First-principles data

optB88-vdW//rev-vdW-DF2 gives the Si2Cl6* → 2SiCl3* step on Si-terminated NiSi2(111) + 15.6 Si/nm² (periodic surface cell of 1.15 square nanometres) (remark: the same calculation in rev-vdW-DF2 missed its lab check on clean surfaces' barriers; a lower path, on which other bonds change too, may exist; only an estimate, as no saddle converged; the clean surface's value is doubtful; further bonds break past the saddle; it binds differently on the clean surface) a coverage-induced shift of the transition-state energy from its clean-surface value, both relative to the gas phase of 1.13 eV.
harmonic transition-state theory on optB88-vdW//rev-vdW-DF2 gives the reaction SiBr2I2* → SiBr2I* + I* on Si-terminated Mo5Si3(110) (remark: the same calculation in rev-vdW-DF2 missed its lab check on barriers; a much lower path may exist; DFT didn't follow the whole path) a decadic logarithm of the forward rate coefficient in s⁻¹ at 200 °C of -3.6, a decadic logarithm of the forward rate coefficient in s⁻¹ at 300 °C of -0.7, a decadic logarithm of the forward rate coefficient in s⁻¹ at 400 °C of 1.4, a base-10 logarithm of the per-site reverse rate constant in s⁻¹ at 300 °C and unit coverages of -5.1 and a log10 of the reaction probability per incident gas molecule at 300 °C of 0.0.
transition-state theory on rev-vdW-DF2//r2SCAN+rVV10 predicts that the reaction O-SiHMe2* + O3 → O-SiHMe(OOOMe)* (oxidant's insertion; following O-H* + SiH2Me2 → O-SiHMe2* + H2; the grafted Si is bonded to one O of the surface) on SiO2(101) surface (α-cristobalite) bearing 4.9 OH/nm² as single silanols (1.63 nm² simulation cell) (remark: not checked against measurements; a lower path may exist; a spin crossing wasn't calculated; one determinant describes ozone poorly; other bonds change too) has a log10 of the rate constant in s⁻¹ from the adsorbed state at 300 °C of 4.2 and a log10 of the rate constant in s⁻¹ from the adsorbed state at 400 °C of 5.3.
r2SCAN predicts that an O atom (bonded to 2 Ga and 1 Zn at 1.83 to 1.88 Å) in amorphous Ga-Zn-O with Ga:Zn = 5:1 (undefected host, quenched structure no. 8) (remark: such values missed their lab check; a learned potential made the glass) has a C_Q(¹⁷O) of 4.77 MHz and an EFG tensor asymmetry of 0.29.